Relaxed structures from a DFT study of the etch step (*C)3CH + H2O(g) → (*C)2CH(OH) + *CH (H2O breaking the C-C back bond) on diamond(111), with one H on each top C atom

They can include metastable forms, forms that only their symmetry keeps from distorting, and reference structures, such as a clean host or a free molecule. Many lattices were held, and may come from another functional. Learned potentials proposed many of the starting structures, and made any amorphous part.

A slab (96 C, 34 H and 1 O atoms), relaxed in r2SCAN+rVV10 with the first 48 atoms held:
131
Lattice="10.0616 0 0 -5.0308 8.7136 0 0 0 20" pbc="T T F"
H 1.258 0.726 6
H 3.773 0.726 6
H 6.288 0.726 6
H 8.804 0.726 6
H 0 2.905 6
H 2.515 2.905 6
H 5.031 2.905 6
H 7.546 2.905 6
H -1.258 5.083 6
H 1.258 5.083 6
H 3.773 5.083 6
H 6.288 5.083 6
H -2.515 7.261 6
H 0 7.261 6
H 2.515 7.261 6
H 5.031 7.261 6
C 1.258 0.726 7.101
C 3.773 0.726 7.101
C 6.288 0.726 7.101
C 8.804 0.726 7.101
C 0 2.905 7.101
C 2.515 2.905 7.101
C 5.031 2.905 7.101
C 7.546 2.905 7.101
C -1.258 5.083 7.101
C 1.258 5.083 7.101
C 3.773 5.083 7.101
C 6.288 5.083 7.101
C -2.515 7.261 7.101
C 0 7.261 7.101
C 2.515 7.261 7.101
C 5.031 7.261 7.101
C 0 0 7.614
C 2.515 0 7.614
C 5.031 0 7.614
C 7.546 0 7.614
C -1.258 2.178 7.614
C 1.258 2.178 7.614
C 3.773 2.178 7.614
C 6.288 2.178 7.614
C -2.515 4.357 7.614
C 0 4.357 7.614
C 2.515 4.357 7.614
C 5.031 4.357 7.614
C -3.773 6.535 7.614
C -1.258 6.535 7.614
C 1.258 6.535 7.614
C 3.773 6.535 7.614
C 1.258 2.155 9.117
C -2.515 8.71 9.137
C 5.031 8.71 9.137
C 5.031 0.006 9.151
C 7.546 0.007 9.151
C -1.257 2.182 9.15
C 3.773 2.182 9.15
C 6.288 2.186 9.153
C -2.512 4.361 9.159
C 0.008 4.351 9.172
C 2.507 4.351 9.172
C 5.028 4.361 9.159
C -3.773 6.535 9.157
C -1.248 6.532 9.176
C 1.258 6.538 9.187
C 3.764 6.532 9.176
C -0.001 1.442 9.643
C 2.517 1.442 9.643
C 1.258 3.574 9.628
C 5.031 1.462 9.662
C 7.547 1.462 9.662
C -1.255 3.638 9.674
C 3.77 3.638 9.674
C 6.289 3.638 9.671
C -2.511 5.81 9.677
C 0.028 5.807 9.732
C 2.487 5.807 9.732
C 5.026 5.81 9.677
C -3.773 7.987 9.656
C -1.262 7.995 9.65
C 1.258 8.001 9.674
C 3.778 7.995 9.65
C 1.258 3.452 11.122
C -0.006 1.437 11.181
C 2.522 1.438 11.181
C 5.026 1.475 11.207
C 7.552 1.474 11.206
C -1.243 3.638 11.22
C 3.759 3.639 11.22
C 6.288 3.643 11.22
C -2.513 5.818 11.226
C 5.028 5.818 11.226
C -3.773 7.991 11.201
C -1.284 8.032 11.175
C 1.258 8.042 11.221
C 3.799 8.032 11.174
H 1.256 4.452 11.352
C -0.018 5.899 11.361
C 2.533 5.899 11.36
C 1.258 0.724 11.676
C 3.761 0.743 11.672
C 8.816 0.743 11.672
C 6.289 0.768 11.696
C -0.002 2.855 11.669
C 2.518 2.856 11.669
C 5.024 2.921 11.703
C 7.553 2.921 11.703
C 6.289 5.096 11.711
C -2.519 7.28 11.688
C 5.033 7.28 11.687
C -0.067 7.376 11.703
C 2.582 7.375 11.702
C -1.259 5.097 11.755
C 3.774 5.097 11.754
C 1.257 5.655 12.274
H 1.257 0.737 12.782
H 3.746 0.732 12.779
H 8.831 0.731 12.778
H 6.289 0.771 12.803
H 0.033 2.848 12.764
H 2.483 2.849 12.764
H 5.023 2.909 12.809
H 7.554 2.909 12.809
H 6.289 5.093 12.817
H -2.506 7.301 12.794
H 5.021 7.302 12.794
H -0.146 7.488 12.798
H 2.661 7.487 12.797
H -1.331 5.051 12.856
H 3.845 5.052 12.855
H 1.258 6.497 12.95
O 1.256 4.612 13.28
H 1.269 5.077 14.12

A slab (96 C, 34 H and 1 O atoms), relaxed in r2SCAN+rVV10 with the first 48 atoms held:
131
Lattice="10.0616 0 0 -5.0308 8.7136 0 0 0 22.5" pbc="T T F"
H 1.258 0.726 6
H 3.773 0.726 6
H 6.288 0.726 6
H 8.804 0.726 6
H 0 2.905 6
H 2.515 2.905 6
H 5.031 2.905 6
H 7.546 2.905 6
H -1.258 5.083 6
H 1.258 5.083 6
H 3.773 5.083 6
H 6.288 5.083 6
H -2.515 7.261 6
H 0 7.261 6
H 2.515 7.261 6
H 5.031 7.261 6
C 1.258 0.726 7.101
C 3.773 0.726 7.101
C 6.288 0.726 7.101
C 8.804 0.726 7.101
C 0 2.905 7.101
C 2.515 2.905 7.101
C 5.031 2.905 7.101
C 7.546 2.905 7.101
C -1.258 5.083 7.101
C 1.258 5.083 7.101
C 3.773 5.083 7.101
C 6.288 5.083 7.101
C -2.515 7.261 7.101
C 0 7.261 7.101
C 2.515 7.261 7.101
C 5.031 7.261 7.101
C 0 0 7.615
C 2.515 0 7.615
C 5.031 0 7.615
C 7.546 0 7.615
C -1.258 2.178 7.615
C 1.258 2.178 7.615
C 3.773 2.178 7.615
C 6.288 2.178 7.615
C -2.515 4.357 7.615
C 0 4.357 7.615
C 2.515 4.357 7.615
C 5.031 4.357 7.615
C -3.773 6.535 7.615
C -1.258 6.535 7.615
C 1.258 6.535 7.615
C 3.773 6.535 7.615
C 0 0 9.154
C 2.515 0 9.154
C 5.031 0 9.154
C 7.546 0 9.154
C -1.258 2.178 9.154
C 1.258 2.178 9.154
C 3.773 2.178 9.154
C 6.288 2.178 9.154
C -2.515 4.357 9.154
C 0 4.357 9.154
C 2.515 4.357 9.154
C 5.031 4.357 9.154
C -3.773 6.535 9.154
C -1.258 6.535 9.154
C 1.258 6.535 9.154
C 3.773 6.535 9.154
C 0 1.452 9.666
C 2.515 1.452 9.667
C 5.031 1.452 9.667
C 7.546 1.452 9.667
C -1.258 3.631 9.667
C 1.258 3.63 9.666
C 3.773 3.63 9.666
C 6.289 3.631 9.667
C -2.516 5.809 9.667
C 0 5.809 9.666
C 2.515 5.809 9.666
C 5.031 5.809 9.666
C -3.773 7.987 9.667
C -1.258 7.987 9.667
C 1.258 7.988 9.666
C 3.773 7.988 9.666
C 0 1.453 11.213
C 2.515 1.452 11.214
C 5.031 1.452 11.214
C 7.546 1.452 11.214
C -1.258 3.631 11.214
C 1.257 3.63 11.212
C 3.773 3.629 11.213
C 6.288 3.631 11.214
C -2.516 5.809 11.214
C -0.001 5.809 11.212
C 2.515 5.809 11.214
C 5.031 5.809 11.213
C -3.773 7.988 11.214
C -1.258 7.987 11.214
C 1.257 7.988 11.212
C 3.774 7.988 11.213
C 1.258 0.726 11.701
C 3.773 0.726 11.702
C 6.289 0.726 11.702
C 8.804 0.727 11.701
C 0 2.905 11.701
C 2.515 2.905 11.701
C 5.031 2.904 11.702
C 7.546 2.905 11.702
C -1.258 5.083 11.702
C 1.256 5.082 11.699
C 3.774 5.082 11.698
C 6.288 5.083 11.702
C -2.515 7.261 11.702
C 0 7.261 11.701
C 2.515 7.262 11.698
C 5.031 7.261 11.7
H 1.258 0.727 12.807
H 3.773 0.726 12.808
H 6.29 0.722 12.808
H 8.806 0.729 12.807
H 0.002 2.906 12.807
H 2.514 2.907 12.807
H 5.031 2.904 12.808
H 7.546 2.905 12.808
H -1.256 5.084 12.807
H 1.244 5.075 12.806
H 3.781 5.075 12.806
H 6.286 5.083 12.809
H -2.515 7.261 12.808
H 0.002 7.26 12.807
H 2.512 7.274 12.805
H 5.031 7.262 12.807
H 2.393 5.8 14.417
O 2.094 5.694 15.327
H 2.821 6.033 15.858

A slab (96 C, 34 H and 1 O atoms), relaxed in r2SCAN+rVV10 with the first 48 atoms held:
131
Lattice="10.0616 0 0 -5.0308 8.7136 0 0 0 22.5" pbc="T T F"
H 1.258 0.726 6
H 3.773 0.726 6
H 6.288 0.726 6
H 8.804 0.726 6
H 0 2.905 6
H 2.515 2.905 6
H 5.031 2.905 6
H 7.546 2.905 6
H -1.258 5.083 6
H 1.258 5.083 6
H 3.773 5.083 6
H 6.288 5.083 6
H -2.515 7.261 6
H 0 7.261 6
H 2.515 7.261 6
H 5.031 7.261 6
C 1.258 0.726 7.101
C 3.773 0.726 7.101
C 6.288 0.726 7.101
C 8.804 0.726 7.101
C 0 2.905 7.101
C 2.515 2.905 7.101
C 5.031 2.905 7.101
C 7.546 2.905 7.101
C -1.258 5.083 7.101
C 1.258 5.083 7.101
C 3.773 5.083 7.101
C 6.288 5.083 7.101
C -2.515 7.261 7.101
C 0 7.261 7.101
C 2.515 7.261 7.101
C 5.031 7.261 7.101
C 0 0 7.615
C 2.515 0 7.615
C 5.031 0 7.615
C 7.546 0 7.615
C -1.258 2.178 7.615
C 1.258 2.178 7.615
C 3.773 2.178 7.615
C 6.288 2.178 7.615
C -2.515 4.357 7.615
C 0 4.357 7.615
C 2.515 4.357 7.615
C 5.031 4.357 7.615
C -3.773 6.535 7.615
C -1.258 6.535 7.615
C 1.258 6.535 7.615
C 3.773 6.535 7.615
C 0.003 0.002 9.136
C 8.799 2.175 9.149
C 5.028 4.355 9.149
C 7.541 4.354 9.149
C -3.77 6.537 9.136
C 3.793 6.547 9.119
C 2.513 8.712 9.149
C 2.516 0 9.156
C 1.256 2.188 9.175
C 3.768 2.178 9.156
C 6.283 2.175 9.15
C -0.002 4.356 9.188
C 2.516 4.366 9.173
C -1.25 6.529 9.175
C 1.266 6.531 9.173
C -0.003 8.709 9.156
C -0.004 1.444 9.65
C -2.525 5.809 9.65
C 2.564 5.837 9.63
C 5.041 5.812 9.643
C 3.781 7.994 9.643
C 5.025 1.449 9.667
C 7.539 1.448 9.659
C 2.512 1.456 9.675
C -1.269 3.624 9.673
C 3.766 3.629 9.67
C 6.281 3.626 9.659
C 1.245 3.656 9.734
C 0.016 5.786 9.734
C -3.773 7.988 9.654
C -1.257 7.983 9.675
C 1.253 7.982 9.67
C 2.666 5.896 11.126
C -0.025 1.407 11.174
C 2.507 1.45 11.223
C 5.02 1.446 11.214
C 7.53 1.438 11.203
C -1.303 3.604 11.219
C 3.759 3.634 11.216
C 6.268 3.624 11.203
C -2.567 5.81 11.174
C 5.05 5.811 11.181
C -3.775 7.986 11.199
C -1.264 7.981 11.223
C 1.254 7.974 11.216
C 3.785 8.003 11.181
C 1.19 3.569 11.368
H 1.798 5.395 11.36
C -0.087 5.781 11.368
C 1.244 0.715 11.688
C 3.762 0.72 11.707
C 6.278 0.714 11.698
C 8.796 0.709 11.674
C -0.064 2.789 11.704
C 5.015 2.901 11.698
C 7.512 2.885 11.695
C -1.39 5.085 11.704
C 3.822 5.1 11.665
C 6.27 5.085 11.674
C -2.532 7.255 11.688
C 2.555 7.295 11.665
C 5.034 7.263 11.677
C 2.504 2.894 11.757
C -0.015 7.257 11.757
C 0.753 4.791 12.305
H 1.22 0.716 12.793
H 3.766 0.722 12.812
H 6.285 0.721 12.804
H 8.813 0.704 12.78
H -0.123 2.663 12.797
H 5.024 2.904 12.804
H 7.508 2.883 12.801
H -1.528 5.098 12.796
H 3.863 5.107 12.769
H 6.274 5.102 12.78
H -2.544 7.234 12.793
H 2.581 7.326 12.769
H 5.026 7.258 12.784
H 2.58 2.855 12.857
H -0.011 7.341 12.857
H 0.007 4.362 12.95
H 2.334 5.7 13.125
O 1.537 5.244 13.398

A slab (96 C, 34 H and 1 O atoms), relaxed in r2SCAN+rVV10 with the first 48 atoms held:
131
Lattice="10.0616 0 0 -5.0308 8.7136 0 0 0 22.5" pbc="T T F"
H 1.258 0.726 6
H 3.773 0.726 6
H 6.288 0.726 6
H 8.804 0.726 6
H 0 2.905 6
H 2.515 2.905 6
H 5.031 2.905 6
H 7.546 2.905 6
H -1.258 5.083 6
H 1.258 5.083 6
H 3.773 5.083 6
H 6.288 5.083 6
H -2.515 7.261 6
H 0 7.261 6
H 2.515 7.261 6
H 5.031 7.261 6
C 1.258 0.726 7.101
C 3.773 0.726 7.101
C 6.288 0.726 7.101
C 8.804 0.726 7.101
C 0 2.905 7.101
C 2.515 2.905 7.101
C 5.031 2.905 7.101
C 7.546 2.905 7.101
C -1.258 5.083 7.101
C 1.258 5.083 7.101
C 3.773 5.083 7.101
C 6.288 5.083 7.101
C -2.515 7.261 7.101
C 0 7.261 7.101
C 2.515 7.261 7.101
C 5.031 7.261 7.101
C 0 0 7.615
C 2.515 0 7.615
C 5.031 0 7.615
C 7.546 0 7.615
C -1.258 2.178 7.615
C 1.258 2.178 7.615
C 3.773 2.178 7.615
C 6.288 2.178 7.615
C -2.515 4.357 7.615
C 0 4.357 7.615
C 2.515 4.357 7.615
C 5.031 4.357 7.615
C -3.773 6.535 7.615
C -1.258 6.535 7.615
C 1.258 6.535 7.615
C 3.773 6.535 7.615
C 0 0 9.154
C 2.515 0 9.154
C 5.031 0 9.154
C 7.546 0 9.154
C -1.258 2.179 9.154
C 1.258 2.178 9.154
C 3.773 2.179 9.154
C 6.289 2.179 9.154
C -2.515 4.357 9.154
C 0 4.357 9.154
C 2.516 4.357 9.154
C 5.031 4.357 9.154
C -3.773 6.535 9.154
C -1.258 6.535 9.154
C 1.258 6.535 9.154
C 3.773 6.535 9.154
C 0 1.452 9.666
C 2.516 1.452 9.667
C 5.031 1.452 9.666
C 7.546 1.452 9.666
C -1.258 3.631 9.666
C 1.258 3.63 9.666
C 3.773 3.631 9.667
C 6.288 3.631 9.666
C -2.515 5.809 9.666
C 0 5.809 9.666
C 2.516 5.809 9.666
C 5.031 5.809 9.667
C -3.773 7.987 9.666
C -1.258 7.987 9.666
C 1.258 7.987 9.666
C 3.773 7.987 9.666
C 0 1.453 11.214
C 2.515 1.453 11.214
C 5.031 1.453 11.214
C 7.547 1.452 11.214
C -1.257 3.631 11.214
C 1.258 3.631 11.212
C 3.773 3.631 11.214
C 6.288 3.631 11.214
C -2.516 5.809 11.214
C 0 5.808 11.213
C 2.516 5.809 11.213
C 5.03 5.809 11.214
C -3.774 7.988 11.214
C -1.258 7.988 11.214
C 1.258 7.987 11.214
C 3.773 7.987 11.213
C 1.258 0.726 11.701
C 3.773 0.726 11.701
C 6.289 0.726 11.701
C 8.804 0.726 11.7
C 0.001 2.905 11.701
C 2.515 2.905 11.702
C 5.031 2.905 11.701
C 7.546 2.905 11.701
C -1.258 5.083 11.701
C 1.258 5.082 11.701
C 3.773 5.083 11.703
C 6.288 5.083 11.701
C -2.516 7.261 11.7
C 0 7.261 11.698
C 2.516 7.261 11.7
C 5.031 7.261 11.702
H 1.257 0.726 12.808
H 3.773 0.727 12.808
H 6.289 0.726 12.808
H 8.806 0.727 12.807
H 0.003 2.907 12.808
H 2.514 2.908 12.808
H 5.03 2.906 12.808
H 7.546 2.905 12.808
H -1.257 5.082 12.808
H 1.262 5.075 12.805
H 3.768 5.085 12.809
H 6.288 5.083 12.807
H -2.519 7.262 12.807
H -0.004 7.263 12.807
H 2.523 7.259 12.806
H 5.028 7.26 12.808
H 1.278 6.478 14.76
O 1.94 5.905 15.161
H 1.909 6.114 16.1

A slab (96 C, 34 H and 1 O atoms), relaxed in r2SCAN+rVV10 with the first 48 atoms held:
131
Lattice="10.0616 0 0 -5.0308 8.7136 0 0 0 22.5" pbc="T T F"
H 1.258 0.726 6
H 3.773 0.726 6
H 6.288 0.726 6
H 8.804 0.726 6
H 0 2.905 6
H 2.515 2.905 6
H 5.031 2.905 6
H 7.546 2.905 6
H -1.258 5.083 6
H 1.258 5.083 6
H 3.773 5.083 6
H 6.288 5.083 6
H -2.515 7.261 6
H 0 7.261 6
H 2.515 7.261 6
H 5.031 7.261 6
C 1.258 0.726 7.101
C 3.773 0.726 7.101
C 6.288 0.726 7.101
C 8.804 0.726 7.101
C 0 2.905 7.101
C 2.515 2.905 7.101
C 5.031 2.905 7.101
C 7.546 2.905 7.101
C -1.258 5.083 7.101
C 1.258 5.083 7.101
C 3.773 5.083 7.101
C 6.288 5.083 7.101
C -2.515 7.261 7.101
C 0 7.261 7.101
C 2.515 7.261 7.101
C 5.031 7.261 7.101
C 0 0 7.615
C 2.515 0 7.615
C 5.031 0 7.615
C 7.546 0 7.615
C -1.258 2.178 7.615
C 1.258 2.178 7.615
C 3.773 2.178 7.615
C 6.288 2.178 7.615
C -2.515 4.357 7.615
C 0 4.357 7.615
C 2.515 4.357 7.615
C 5.031 4.357 7.615
C -3.773 6.535 7.615
C -1.258 6.535 7.615
C 1.258 6.535 7.615
C 3.773 6.535 7.615
C 0 0 9.154
C 2.515 0 9.154
C 5.031 0 9.154
C 7.546 0 9.154
C -1.258 2.178 9.154
C 1.258 2.178 9.154
C 3.773 2.178 9.154
C 6.288 2.178 9.154
C -2.515 4.357 9.154
C 0 4.357 9.154
C 2.515 4.357 9.154
C 5.031 4.357 9.154
C -3.773 6.535 9.154
C -1.258 6.535 9.154
C 1.258 6.535 9.154
C 3.773 6.535 9.154
C 0 1.452 9.666
C 2.515 1.452 9.667
C 5.031 1.452 9.667
C 7.546 1.452 9.666
C -1.258 3.631 9.666
C 1.258 3.631 9.666
C 3.773 3.631 9.666
C 6.289 3.631 9.666
C -2.515 5.809 9.666
C 0 5.809 9.666
C 2.515 5.809 9.666
C 5.031 5.809 9.666
C -3.773 7.988 9.666
C -1.258 7.987 9.666
C 1.258 7.987 9.666
C 3.773 7.987 9.666
C 0 1.453 11.213
C 2.515 1.453 11.214
C 5.031 1.452 11.214
C 7.546 1.452 11.214
C -1.258 3.631 11.214
C 1.258 3.631 11.212
C 3.773 3.63 11.213
C 6.288 3.631 11.214
C -2.515 5.809 11.213
C 0 5.809 11.213
C 2.515 5.808 11.214
C 5.031 5.809 11.213
C -3.773 7.988 11.213
C -1.258 7.988 11.214
C 1.257 7.988 11.214
C 3.774 7.988 11.214
C 1.258 0.726 11.701
C 3.773 0.726 11.701
C 6.289 0.726 11.701
C 8.804 0.727 11.701
C 0 2.905 11.701
C 2.515 2.905 11.702
C 5.031 2.905 11.701
C 7.546 2.905 11.701
C -1.258 5.083 11.701
C 1.257 5.082 11.701
C 3.774 5.082 11.698
C 6.289 5.083 11.701
C -2.515 7.261 11.701
C 0 7.261 11.701
C 2.515 7.261 11.698
C 5.031 7.261 11.7
H 1.258 0.727 12.807
H 3.773 0.727 12.808
H 6.288 0.726 12.808
H 8.805 0.728 12.807
H 0.002 2.906 12.807
H 2.514 2.909 12.808
H 5.029 2.906 12.808
H 7.546 2.905 12.807
H -1.257 5.083 12.807
H 1.252 5.077 12.807
H 3.781 5.074 12.805
H 6.288 5.083 12.807
H -2.515 7.261 12.807
H 0 7.26 12.807
H 2.513 7.267 12.807
H 5.033 7.262 12.807
H 2.695 5.7 14.62
O 2.379 5.065 15.272
H 2.163 5.6 16.042

A slab (96 C, 34 H and 1 O atoms), relaxed in r2SCAN+rVV10 with the first 48 atoms held:
131
Lattice="10.0616 0 0 -5.0308 8.7136 0 0 0 22.5" pbc="T T F"
H 1.258 0.726 6
H 3.773 0.726 6
H 6.288 0.726 6
H 8.804 0.726 6
H 0 2.905 6
H 2.515 2.905 6
H 5.031 2.905 6
H 7.546 2.905 6
H -1.258 5.083 6
H 1.258 5.083 6
H 3.773 5.083 6
H 6.288 5.083 6
H -2.515 7.261 6
H 0 7.261 6
H 2.515 7.261 6
H 5.031 7.261 6
C 1.258 0.726 7.101
C 3.773 0.726 7.101
C 6.288 0.726 7.101
C 8.804 0.726 7.101
C 0 2.905 7.101
C 2.515 2.905 7.101
C 5.031 2.905 7.101
C 7.546 2.905 7.101
C -1.258 5.083 7.101
C 1.258 5.083 7.101
C 3.773 5.083 7.101
C 6.288 5.083 7.101
C -2.515 7.261 7.101
C 0 7.261 7.101
C 2.515 7.261 7.101
C 5.031 7.261 7.101
C 0 0 7.615
C 2.515 0 7.615
C 5.031 0 7.615
C 7.546 0 7.615
C -1.258 2.178 7.615
C 1.258 2.178 7.615
C 3.773 2.178 7.615
C 6.288 2.178 7.615
C -2.515 4.357 7.615
C 0 4.357 7.615
C 2.515 4.357 7.615
C 5.031 4.357 7.615
C -3.773 6.535 7.615
C -1.258 6.535 7.615
C 1.258 6.535 7.615
C 3.773 6.535 7.615
C 0 0 9.154
C 2.515 0 9.154
C 5.031 0 9.154
C 7.546 0 9.154
C -1.258 2.179 9.154
C 1.258 2.178 9.154
C 3.773 2.179 9.154
C 6.289 2.179 9.154
C -2.515 4.357 9.154
C 0 4.357 9.154
C 2.516 4.357 9.154
C 5.031 4.357 9.154
C -3.773 6.535 9.154
C -1.258 6.535 9.154
C 1.258 6.535 9.154
C 3.773 6.535 9.154
C 0 1.452 9.666
C 2.516 1.452 9.667
C 5.031 1.452 9.666
C 7.546 1.452 9.666
C -1.258 3.631 9.666
C 1.258 3.63 9.666
C 3.773 3.631 9.667
C 6.288 3.631 9.666
C -2.515 5.809 9.666
C 0 5.809 9.666
C 2.516 5.809 9.666
C 5.031 5.809 9.667
C -3.773 7.987 9.666
C -1.258 7.987 9.666
C 1.258 7.987 9.666
C 3.773 7.987 9.666
C 0 1.453 11.214
C 2.515 1.453 11.214
C 5.031 1.453 11.214
C 7.547 1.452 11.214
C -1.257 3.631 11.214
C 1.258 3.631 11.212
C 3.773 3.631 11.214
C 6.288 3.631 11.214
C -2.516 5.809 11.214
C 0 5.808 11.213
C 2.516 5.809 11.213
C 5.03 5.809 11.214
C -3.774 7.988 11.214
C -1.258 7.988 11.214
C 1.259 7.987 11.214
C 3.773 7.987 11.213
C 1.258 0.726 11.701
C 3.773 0.726 11.701
C 6.289 0.726 11.701
C 8.804 0.726 11.701
C 0.001 2.905 11.701
C 2.516 2.905 11.702
C 5.031 2.905 11.701
C 7.546 2.905 11.701
C -1.258 5.083 11.701
C 1.258 5.082 11.701
C 3.773 5.083 11.703
C 6.288 5.083 11.701
C -2.516 7.261 11.7
C 0 7.261 11.698
C 2.516 7.261 11.701
C 5.031 7.261 11.702
H 1.257 0.726 12.808
H 3.773 0.727 12.808
H 6.289 0.726 12.808
H 8.805 0.726 12.807
H 0.003 2.907 12.808
H 2.514 2.908 12.808
H 5.03 2.906 12.808
H 7.546 2.905 12.808
H -1.258 5.082 12.808
H 1.262 5.075 12.805
H 3.768 5.085 12.809
H 6.288 5.083 12.808
H -2.52 7.262 12.807
H -0.004 7.263 12.807
H 2.523 7.259 12.806
H 5.028 7.261 12.808
H 1.273 6.471 14.761
O 1.98 5.95 15.156
H 1.919 6.13 16.099

A slab (96 C, 34 H and 1 O atoms), relaxed in r2SCAN+rVV10 with the first 48 atoms held:
131
Lattice="10.0616 0 0 -5.0308 8.7136 0 0 0 22.5" pbc="T T F"
H 1.258 0.726 6
H 3.773 0.726 6
H 6.288 0.726 6
H 8.804 0.726 6
H 0 2.904 6
H 2.515 2.904 6
H 5.031 2.904 6
H 7.546 2.904 6
H -1.258 5.083 6
H 1.258 5.083 6
H 3.773 5.083 6
H 6.288 5.083 6
H -2.515 7.261 6
H 0 7.261 6
H 2.515 7.261 6
H 5.031 7.261 6
C 1.258 0.726 7.101
C 3.773 0.726 7.101
C 6.288 0.726 7.101
C 8.804 0.726 7.101
C 0 2.904 7.101
C 2.515 2.904 7.101
C 5.031 2.904 7.101
C 7.546 2.904 7.101
C -1.258 5.083 7.101
C 1.258 5.083 7.101
C 3.773 5.083 7.101
C 6.288 5.083 7.101
C -2.515 7.261 7.101
C 0 7.261 7.101
C 2.515 7.261 7.101
C 5.031 7.261 7.101
C 0 0 7.614
C 2.515 0 7.614
C 5.031 0 7.614
C 7.546 0 7.614
C -1.258 2.178 7.614
C 1.258 2.178 7.614
C 3.773 2.178 7.614
C 6.288 2.178 7.614
C -2.515 4.357 7.614
C 0 4.357 7.614
C 2.515 4.357 7.614
C 5.031 4.357 7.614
C -3.773 6.535 7.614
C -1.258 6.535 7.614
C 1.258 6.535 7.614
C 3.773 6.535 7.614
C 5.031 0.006 9.149
C 7.546 0.006 9.149
C -1.257 2.181 9.148
C 1.258 2.155 9.118
C 3.772 2.182 9.149
C -2.516 8.71 9.136
C 5.031 8.71 9.137
C 6.288 2.185 9.15
C -2.512 4.361 9.156
C 0.008 4.351 9.171
C 2.507 4.351 9.171
C 5.028 4.361 9.156
C -3.773 6.535 9.155
C -1.248 6.532 9.175
C 1.258 6.538 9.187
C 3.764 6.532 9.175
C -0.002 1.441 9.644
C 2.517 1.442 9.644
C 1.258 3.573 9.628
C -1.263 7.996 9.65
C 3.778 7.995 9.65
C 5.03 1.462 9.659
C 7.547 1.462 9.659
C -1.254 3.638 9.671
C 3.77 3.638 9.671
C 6.288 3.638 9.666
C -2.511 5.81 9.674
C 0.028 5.807 9.732
C 2.487 5.807 9.732
C 5.026 5.81 9.674
C -3.773 7.987 9.654
C 1.258 8.001 9.672
C 1.257 3.453 11.122
C -0.007 1.437 11.183
C 2.522 1.438 11.184
C 5.025 1.474 11.203
C 7.552 1.474 11.203
C -1.243 3.638 11.216
C 3.759 3.639 11.217
C 6.288 3.643 11.214
C -2.513 5.818 11.223
C 5.028 5.818 11.224
C -3.773 7.991 11.2
C -1.284 8.033 11.175
C 1.258 8.042 11.218
C 3.799 8.032 11.175
H 1.255 4.453 11.353
C -0.018 5.899 11.363
C 2.533 5.899 11.363
C 1.257 0.723 11.678
C 3.761 0.743 11.674
C 8.815 0.743 11.674
C 6.289 0.768 11.694
C -0.003 2.856 11.669
C 2.518 2.857 11.67
C 5.025 2.921 11.698
C 7.553 2.921 11.698
C 6.289 5.095 11.706
C -2.519 7.279 11.687
C 5.034 7.279 11.688
C -0.066 7.376 11.702
C 2.581 7.376 11.702
C -1.26 5.096 11.754
C 3.775 5.096 11.755
C 1.257 5.655 12.276
H 1.257 0.736 12.784
H 3.749 0.733 12.781
H 8.827 0.732 12.78
H 6.289 0.771 12.8
H 0.031 2.851 12.765
H 2.484 2.853 12.766
H 5.026 2.91 12.804
H 7.552 2.91 12.804
H 6.289 5.09 12.812
H -2.506 7.298 12.794
H 5.022 7.3 12.795
H -0.143 7.489 12.797
H 2.659 7.49 12.797
H -1.334 5.049 12.854
H 3.849 5.049 12.856
H 1.257 6.498 12.952
O 1.257 4.613 13.281
H 1.259 5.078 14.122
